First-principles data

Compound; Space group; Theory; Imaginary part of the film's refractive index at 193 nm; Film n at 193 nm; Thickness giving an optical density (OD) of 3 at a wavelength of 193 nm [nm]
IrLa4O7; C2/m, monoclinic; r2SCAN, with independent particles; 1.05; 2.59; 97